PBEsol, with HSE06's band energies gives ZnBe$_3$Se$_4$ (Pmm2) (carriers: holes) a hole mobility from full matrix elements, along the best axis of 220 cm²/(V s), a weighted hole mobility, the mobility times the density-of-states mass to the power 3/2 of 62 cm²/(V s), a momentum relaxation time of holes of 41 fs, a size of the Seebeck coefficient with 10¹⁸ holes per cm³, by that model of 400 μV/K, an acoustic phonons' share of the holes' resistance, to the nearest 5% of 10 % and a holes' density-of-states mass on HSE06's bands of 0.62 mₑ. PBEsol, with HSE06's band energies gives 2H-silver gallate (P6$_3$/mmc) (carriers: holes) a hole mobility from full matrix elements, along the best axis of 16 cm²/(V s), a hole mobility in the basal plane, where the crystal is tetragonal, trigonal or hexagonal of 16 cm²/(V s), a hole mobility along c, where the crystal is tetragonal, trigonal or hexagonal of 12 cm²/(V s), a weighted hole mobility of 270 cm²/(V s), a momentum relaxation time of holes of 13 fs and a size of the Seebeck coefficient with 10¹⁸ holes per cm³, by that model of 680 μV/K. PBEsol, with HSE06's band energies predicts that ordered Ga$_{0.75}$Al$_{0.25}$Te$_{0.25}$Se$_{0.75}$ (P3m1) (carriers: holes) has a hole mobility from full matrix elements, along the best axis of 220 cm²/(V s), a hole mobility in the basal plane of 220 cm²/(V s), a hole mobility along c, where the crystal is tetragonal, trigonal or hexagonal of 0.0 cm²/(V s), a weighted hole mobility, the mobility times the density-of-states mass to the power 3/2 of 68 cm²/(V s), a momentum relaxation time of holes of 25 fs and a size of the Seebeck coefficient with 10¹⁸ holes per cm³, by that model of 350 μV/K. PBEsol, with HSE06's band energies gives CdBe3Te4 (P-4m2) (carriers: holes) a hole mobility from full matrix elements, along the best axis of 290 cm²/(V s), a hole mobility in the basal plane, where the crystal is tetragonal, trigonal or hexagonal of 290 cm²/(V s), a hole mobility along c, where the crystal is tetragonal, trigonal or hexagonal of 240 cm²/(V s), a weighted hole mobility, the mobility times the density-of-states mass to the power 3/2 of 56 cm²/(V s), a momentum relaxation time of holes of 65 fs and a size of the Seebeck coefficient with 10¹⁸ holes per cm³, by that model of 330 μV/K.